Simulation summary

Crystal, Space group, Case, Theory, Remark, Result
β-Ga2O3, C2/m, "Pd on Ga's site, charge -1, spin 1, on the Ga site with 6 O at a mean 2.00 Å, about Cs symmetry, nucleus: Ga with 4 O at 1.84 Å, 3.29 Å from the atom with the most spin", r2SCAN on HSE06 geometries, "the sign means little, as η is near 1", C_Q(⁶⁹Ga) -20.8 MHz
wurtzite gallium(III) nitride, -, "V_Ga–Be_Ga center, charge -2, spin 1, about C1 symmetry, nucleus: Ga with 4 N at 1.92 to 1.95 Å, 3.94 Å from the atom with the most spin", hybrid DFT (HSE06), -, C_Q(⁶⁹Ga) -10.3 MHz; electric field gradient asymmetry parameter 0.79; net spin within the atom's Voronoi cell -0.002 electrons; atomic s spin population ρ_s (PAW sphere) -0.006 electrons; net p-electron spin within the atom's projector augmented-wave sphere -0.011 electrons; d-orbital spin population in the atom's PAW sphere 0.010 electrons